rev-vdW-DF2 gives AlH(N(CH3)2)2 adsorbed on Al-terminated θ-CuAl2(001) a shortest adsorbate-surface Al-Al bond length of 2.65 Å, a nearest-neighbour N_ads–Al_surf distance of 2.00 Å, a largest Al-N bond length inside the adsorbate of 1.97 Å, a largest C-N bond length inside the adsorbate of 1.49 Å and a d(Al–H) in the adsorbate of 1.60 Å. rev-vdW-DF2 gives Al(CH3CH(CH2)CH3)Cl2(ads) on Al3Sc(111) terminated by a mixed Al/Sc layer a shortest adsorbate-surface Al-Al bond length of 2.63 Å, a nearest-neighbour Al_ads–Sc_surf distance of 3.18 Å, a nearest-neighbour Cl_ads–Sc_surf distance of 2.66 Å, a nearest-neighbour Cl_ads–Al_surf distance of 2.77 Å, a d(Al–C) in the adsorbate of 1.98 Å and a length of the longest C-C bond within the adsorbed species of 1.54 Å.